{"formula": "LuAg8Zn16Al7O32", "sg": "I-42m", "xc": "r2SCANh", "formation energy from the elements [eV atom⁻¹]": -1.84}
{"formula": "Pt3Ga", "sg": "P4/mbm", "xc": "r²SCAN", "ΔE for the lowest-energy site swap of two unlike atoms [eV]": 1.35}
{"formula": "Zr3Zn3N", "sg": "Fd-3m", "xc": "GGA-PBEsol", "modulus of elasticity in shear [GPa]": 83, "Young's modulus [GPa]": 209}
{"formula": "Y5Si3", "sg": "P63/mcm", "xc": "r2SCAN+rVV10", "density ρ [g/cm^3]": 4.47, "energy relative to competing phases [meV per atom]": -54, "cohesive energy per atom [eV atom⁻¹]": 5.33, "DOS at EF [per eV per atom]": 0.51, "expt.": "density = 4.56 g/cm³ (X-ray)"}
{"formula": "Dy2FeN3", "sg": "Immm", "xc": "GGA-PBEsol", "bulk modulus [GPa]": 194}
{"formula": "chalcopyrite AgGaSe2", "xc": "HSEsol", "net magnetization [μ_B/atom]": 0.00}
{"formula": "RbAg3Ge2", "sg": "Pmmn", "xc": "r²SCAN", "cell volume per atom [Å^3/atom]": 25.3}
{"formula": "Pd16ZnSi15", "sg": "Cm", "xc": "r²SCAN", "modulus of elasticity in shear [GPa]": 64, "Young's modulus [GPa]": 169}
{"formula": "Zr8CN2", "sg": "C2/m", "case": "neutral N vacancy", "xc": "r²SCAN", "change in total supercell magnetisation on introducing a vacancy [μB]": 0.00}
{"formula": "LaAl4", "sg": "I4/mmm", "case": "(101) surface", "xc": "r²SCAN", "surface energy per unit area [J/m²]": 1.00}
{"formula": "Sr2Hf3O8", "sg": "C2/m", "xc": "r²SCAN", "cell volume per atom [Å^3/atom]": 15.2}
{"formula": "Ca8ZnFe6SnSi16O48", "sg": "C2", "xc": "r2SCAN+U", "remark": "the magnetic order is undecided", "maximum local magnetic moment [μB]": 3.51, "magnetisation μ0M [T]": 0.10, "energy by which FM order is favored over the best competing order [meV per magnetic atom]": -1}
{"formula": "Ag2HgGeSe2S2", "sg": "C2", "case": "Na incorporated on the Hg sublattice (Na_Hg)", "xc": "a hydrogen-like model (on r2SCAN+rVV10's band mass)", "remark": "a hydrogen-like estimate", "acceptor level above the VBM [eV]": 0.04, "depth of the defect's deepest level from the nearer band edge [eV]": 0.04}
{"formula": "CsPrHgSe3", "sg": "Cmcm", "xc": "r2SCAN+rVV10", "bulk modulus [GPa]": 26}
{"formula": "LaCu5Sn", "sg": "Pnma", "case": "(111) surface", "xc": "r²SCAN", "surface energy per unit area [J/m²]": 1.29}
{"formula": "Ag4Ta7VF48", "sg": "P1", "xc": "r2SCAN+D4", "density ρ [g/cm^3]": 5.14, "energy relative to competing phases [meV per atom]": 0}
{"formula": "perovskite ErCrO3", "case": "(121) surface", "xc": "band alignment (HSE06, as a correction to r2SCAN+U+rVV10)", "remark": "about 0.4 eV less on a face of like energy; 4f levels left out", "HSE06 valence band offset (hole barrier) from CdTe at the most stable surface [eV]": 1.11, "barrier height min(Φe, Φh) from CdTe at the HSE06 level [eV]": 1.11}
{"formula": "Ba2Sr(BO3)2", "sg": "C2/m", "xc": "r²SCAN", "formation energy from the elements [eV atom⁻¹]": -3.05}
{"formula": "AgPbBr3", "sg": "R3c", "xc": "a search for hops corrected in HSE06 (with a learned potential, which alone relaxed some or all structures)", "V_Br hopping barrier E_mig for the easiest percolating pathway at the HSE06 level [eV]": 0.081}
{"formula": "WBe8Ge4Si3P16", "sg": "I-4", "xc": "r²SCAN", "remark": "the magnetic order is undecided", "net magnetization [μ_B/atom]": 0.06}
{"formula": "BaCdSe2", "sg": "Pnma", "xc": "r2SCAN+rVV10", "ΔE for the lowest-energy site swap of two unlike atoms [eV]": 1.72}
{"formula": "Li2C2O4", "sg": "P2_1/c", "xc": "r²SCAN", "cell volume per atom [Å^3/atom]": 9.6}
{"formula": "B3 BeTe", "xc": "HSE06+D3", "formation energy from the elements [eV atom⁻¹]": -0.45}
{"formula": "Hf14ZrWO32", "sg": "P1", "case": "(001) surface", "xc": "r²SCAN", "surface energy per unit area [J/m²]": 1.59}